{"formula": "tetragonal Tl2Li4ICl5", "sg": "I-42m", "xc": "GGA-PBEsol", "shear modulus (Hill average) [GPa]": 8.17, "Young's modulus (Hill average) [GPa]": 21.94, "highest zone-centre vibration of the computed cell [cm⁻¹]": 421.1, "energy of mixing from Li2TlI3 and Li2TlCl3 in the P-4m2 structure [meV/atom]": 28.17, "Poisson's ratio (Hill average)": 0.343, "longitudinal speed of sound in a polycrystal [km/s]": 2.840}
{"formula": "trigonal Zn5CdSe4S2", "sg": "P31m", "xc": "Stillinger-Weber (force field)", "shear modulus (Hill average) [GPa]": 35.24, "Young's modulus (Hill average) [GPa]": 92.21, "elastic constant C11 [GPa]": 132.6, "elastic constant C12 [GPa]": 60.14, "elastic constant C13 [GPa]": 51.24, "elastic constant C33 [GPa]": 130.7}
{"formula": "tetragonal CuAuNi2", "sg": "I-4m2", "xc": "EAM (force field)", "shear modulus (Hill average) [GPa]": 37.80, "Young's modulus (Hill average) [GPa]": 102.8, "elastic constant C11 [GPa]": 147.4, "elastic constant C12 [GPa]": 111.3, "elastic constant C13 [GPa]": 109.5, "elastic constant C33 [GPa]": 146.2}
{"formula": "tetragonal MnCu4Se4", "sg": "I-42m", "xc": "PET-OMat-S (machine-learned potential)", "shear modulus (Hill average) [GPa]": 21.69, "Young's modulus (Hill average) [GPa]": 58.24, "elastic constant C11 [GPa]": 81.25, "elastic constant C12 [GPa]": 48.56, "elastic constant C13 [GPa]": 52.28, "elastic constant C33 [GPa]": 87.68}
{"formula": "tetragonal PdMoV2", "sg": "P4/mmm", "xc": "PET-OMAD-S (machine-learned potential)", "shear modulus (Hill average) [GPa]": 72.36, "Young's modulus (Hill average) [GPa]": 194.3, "elastic constant C11 [GPa]": 303.1, "elastic constant C12 [GPa]": 173.9, "elastic constant C13 [GPa]": 145.4, "elastic constant C33 [GPa]": 312.7}
{"formula": "rhombohedral HgCd4Se2Te3", "sg": "R3m", "xc": "PET-OMat-S (machine-learned potential)", "shear modulus (Hill average) [GPa]": 13.93, "Young's modulus (Hill average) [GPa]": 37.13, "elastic constant C11 [GPa]": 59.87, "elastic constant C12 [GPa]": 27.47, "elastic constant C13 [GPa]": 23.68, "elastic constant C33 [GPa]": 63.64}
{"formula": "monoclinic HgCdSeTe", "sg": "Cm", "xc": "GGA-PBEsol", "shear modulus (Hill average) [GPa]": 13.88, "Young's modulus (Hill average) [GPa]": 37.81, "Poisson's ratio (Hill average)": 0.362}
{"formula": "monoclinic ZnCdMg3S3Se2", "sg": "Cm", "xc": "PET-OMAD-S (machine-learned potential)", "shear modulus (Hill average) [GPa]": 17.61, "Young's modulus (Hill average) [GPa]": 47.80, "highest zone-centre vibration of the computed cell [cm⁻¹]": 347.5, "energy of mixing from Cd4ZnS3Se2 and Mg4ZnS3Se2 in the Cm structure [meV/atom]": 5.174, "Poisson's ratio (Hill average)": 0.357, "longitudinal speed of sound in a polycrystal [km/s]": 4.714}
{"formula": "monoclinic CuI2Br", "sg": "P2_1/m", "xc": "PET-MAD-S 1.6 (machine-learned potential)", "shear modulus (Hill average) [GPa]": 9.24, "Young's modulus (Hill average) [GPa]": 23.68, "Poisson's ratio (Hill average)": 0.281, "longitudinal speed of sound in a polycrystal [km/s]": 2.428, "transverse speed of sound in a polycrystal [km/s]": 1.341, "elastic Debye temperature [K]": 140.0}
{"formula": "monoclinic Ni4Sr2SiGe", "sg": "P2_1/m", "xc": "PET-OMat-S (machine-learned potential)", "shear modulus (Hill average) [GPa]": 26.28, "Young's modulus (Hill average) [GPa]": 69.41, "highest zone-centre vibration of the computed cell [cm⁻¹]": 378.4, "Poisson's ratio (Hill average)": 0.321, "longitudinal speed of sound in a polycrystal [km/s]": 4.218, "transverse speed of sound in a polycrystal [km/s]": 2.167}
{"formula": "tetragonal MgCs2Cl4", "sg": "I4/mmm", "xc": "GGA-PBEsol", "shear modulus (Hill average) [GPa]": 9.47, "Young's modulus (Hill average) [GPa]": 24.69, "elastic constant C11 [GPa]": 40.48, "elastic constant C12 [GPa]": 11.87, "elastic constant C13 [GPa]": 11.33, "elastic constant C33 [GPa]": 38.18}
{"formula": "tetragonal WS3", "sg": "P4/nmm", "xc": "PET-OMAD-S (machine-learned potential)", "shear modulus (Hill average) [GPa]": 12.16, "Young's modulus (Hill average) [GPa]": 31.14, "elastic constant C11 [GPa]": 87.16, "elastic constant C12 [GPa]": 58.65, "elastic constant C13 [GPa]": 8.79, "elastic constant C33 [GPa]": 9.98}
{"formula": "monoclinic Ga2La2Te2SeS", "sg": "Pm", "xc": "PET-MAD-S 1.6+D3(BJ) (machine-learned potential)", "shear modulus (Hill average) [GPa]": 26.14, "Young's modulus (Hill average) [GPa]": 66.64, "highest zone-centre vibration of the computed cell [cm⁻¹]": 209.2, "energy of mixing from LaGaTeSe and LaGaTeS in the Pm structure [meV/atom]": 2.067, "Poisson's ratio (Hill average)": 0.275, "longitudinal speed of sound in a polycrystal [km/s]": 3.725}
{"formula": "orthorhombic LaBaAs", "sg": "Fmmm", "xc": "PET-OMat-S (machine-learned potential)", "shear modulus (Hill average) [GPa]": 15.50, "Young's modulus (Hill average) [GPa]": 39.85, "Poisson's ratio (Hill average)": 0.285, "longitudinal speed of sound in a polycrystal [km/s]": 3.009, "transverse speed of sound in a polycrystal [km/s]": 1.650, "elastic Debye temperature [K]": 168.8}
{"formula": "tetragonal Cu5Ta", "sg": "P4/mmm", "xc": "PET-OMat-S (machine-learned potential)", "shear modulus (Hill average) [GPa]": 45.45, "Young's modulus (Hill average) [GPa]": 123.6, "elastic constant C11 [GPa]": 211.6, "elastic constant C12 [GPa]": 117.7, "elastic constant C13 [GPa]": 134.9, "elastic constant C33 [GPa]": 148.6}
{"formula": "Cu2In2TeSeS2", "sg": "P1", "xc": "r²SCAN", "shear modulus (Hill average) [GPa]": 23.41, "Young's modulus (Hill average) [GPa]": 62.26, "highest zone-centre vibration of the computed cell [cm⁻¹]": 327.1, "energy of mixing from CuInSeS and CuInTeS in the P1 structure [meV/atom]": 4.786, "Poisson's ratio (Hill average)": 0.330, "longitudinal speed of sound in a polycrystal [km/s]": 4.134}
{"formula": "Zn2Al3InSi2N8", "sg": "C2", "xc": "SevenNet-0+D3(BJ) (machine-learned potential)", "shear modulus (Hill average) [GPa]": 93.76, "Young's modulus (Hill average) [GPa]": 242.5, "highest zone-centre vibration of the computed cell [cm⁻¹]": 854.0, "energy of mixing from ZnAl2SiN4 and ZnIn2SiN4 in the I-42m structure [meV/atom]": 18.58, "Poisson's ratio (Hill average)": 0.293, "longitudinal speed of sound in a polycrystal [km/s]": 8.288}
{"formula": "tetragonal Cu3Ag7", "sg": "P4/mmm", "xc": "MACE-MPA-0 (machine-learned potential)", "shear modulus (Hill average) [GPa]": 28.25, "Young's modulus (Hill average) [GPa]": 76.72, "elastic constant C11 [GPa]": 125.8, "elastic constant C12 [GPa]": 59.25, "elastic constant C13 [GPa]": 83.94, "elastic constant C33 [GPa]": 103.7}
{"formula": "InAl3As2Sb2", "sg": "P3m1", "xc": "GGA-PBEsol", "shear modulus (Hill average) [GPa]": 26.72, "Young's modulus (Hill average) [GPa]": 69.19, "elastic constant C11 [GPa]": 92.88, "elastic constant C12 [GPa]": 41.59, "elastic constant C13 [GPa]": 30.61, "elastic constant C33 [GPa]": 114.5}
{"formula": "rhombohedral ordered InSe0.125S0.875", "sg": "R3m", "xc": "MACE-MPA-0+D3(BJ) (machine-learned potential)", "shear modulus (Hill average) [GPa]": 22.19, "Young's modulus (Hill average) [GPa]": 55.52, "highest zone-centre vibration of the computed cell [cm⁻¹]": 312.2, "energy of mixing from InS and InSe in the R-3m structure [meV/atom]": 2.487, "Poisson's ratio (Hill average)": 0.251}
{"formula": "Hf4CrN4", "sg": "I4/m", "xc": "SevenNet-l3i5 (machine-learned potential)", "shear modulus (Hill average) [GPa]": 71.09, "Young's modulus (Hill average) [GPa]": 189.4, "elastic constant C11 [GPa]": 256.8, "elastic constant C12 [GPa]": 189.7, "elastic constant C13 [GPa]": 93.15, "elastic constant C33 [GPa]": 437.5}
{"formula": "tetragonal MoHfSb", "sg": "I4/mmm", "xc": "PET-OMat-S (machine-learned potential)", "shear modulus (Hill average) [GPa]": 42.93, "Young's modulus (Hill average) [GPa]": 114.0, "elastic constant C11 [GPa]": 185.5, "elastic constant C12 [GPa]": 32.89, "elastic constant C13 [GPa]": 84.53, "elastic constant C33 [GPa]": 250.3}
{"formula": "rhombohedral In2KCsF6", "sg": "R3", "xc": "SevenNet-l3i5 (machine-learned potential)", "shear modulus (Hill average) [GPa]": 10.06, "Young's modulus (Hill average) [GPa]": 27.03, "highest zone-centre vibration of the computed cell [cm⁻¹]": 421.7, "energy of mixing from KInF3 and CsInF3 in the R-3 structure [meV/atom]": 6.446, "Poisson's ratio (Hill average)": 0.343, "longitudinal speed of sound in a polycrystal [km/s]": 3.194}
{"formula": "tetragonal Ni3Pt5Fe2", "sg": "P4/mmm", "xc": "EAM (force field)", "shear modulus (Hill average) [GPa]": 55.02, "Young's modulus (Hill average) [GPa]": 151.9, "elastic constant C11 [GPa]": 308.1, "elastic constant C12 [GPa]": 152.4, "elastic constant C13 [GPa]": 195.5, "elastic constant C33 [GPa]": 222.1}